Calculated properties

formula & case & method & remark & initial-state Zn 1s binding-energy shift (relative to its element's mean in the defect-free film) [eV] & initial-state Zn 1s binding-energy shift (relative to the same atom without the defect) [eV] \\
\hline
amorphous multicomponent oxide with In, Ga and Zn cations in a mole ratio of 1:3:6 & Zn atom (bonded to 4 O; 3.90 Å from the defect) at an O vacancy with one H 2.9 Å away (charge -1; as H on metal; the missing O was bonded to 1 Ga and 3 Zn; the metals nearest to the vacant site are Zn at 1.7 Å, Ga at 1.7 Å, Zn at 1.7 Å, Zn at 2.6 Å and Zn at 2.9 Å) & r²SCAN & not checked against measurements; a learned potential made the glass; metals trap two of the electrons, and in HSE06 such forms are almost never as stable as charge +1; without the cell's charged background, about 0.2 eV higher per unit of positive charge; with the core hole its sign may differ & -0.28 & 0.00 \\
amorphous In-Zn oxide (In:Zn = 1:5) & Zn atom (bonded to 4 O; 3.04 Å from the defect) at an O vacancy with one H 3.5 Å away (charge -1; as H on metal; the missing O was bonded to 1 In and 3 Zn; the metals nearest to the vacant site are In at 1.6 Å, Zn at 1.9 Å, Zn at 2.6 Å, Zn at 2.6 Å and Zn at 3.0 Å) & r²SCAN & not checked against measurements; a learned potential made the glass; metals trap two of the electrons, and in HSE06 such forms are almost never as stable as charge +1; includes a lasting rearrangement of the glass; without the cell's charged background, about 0.2 eV higher per unit of positive charge; with the core hole its sign may differ & 0.51 & 0.03 \\
amorphous Ga-Zn oxide (Ga:Zn = 1:2) & Zn atom (bonded to 4 O; 2.56 Å from the defect) at an O vacancy (charge +2; the missing O was bonded to 1 Ga and 2 Zn; nearest metals Zn at 1.9 Å, Ga at 2.2 Å, Zn at 2.6 Å, Ga at 3.2 Å and Ga at 3.9 Å) & r²SCAN & not checked against measurements; a learned potential made the glass; includes a lasting rearrangement of the glass; without the cell's charged background, about 0.2 eV higher per unit of positive charge; with the core hole its sign may differ & -0.06 & 0.30 \\